Calculated properties

Q: What does r2SCAN give for Ni2(SeO3)ClF (P212121, #19)?
A: The G is 41 GPa and the elastic modulus (E) is 103 GPa.

Q: What does r2SCAN give for YSc2Ti3B12 (P6mm, #183)?
A: The formation enthalpy is -1.0 eV per atom.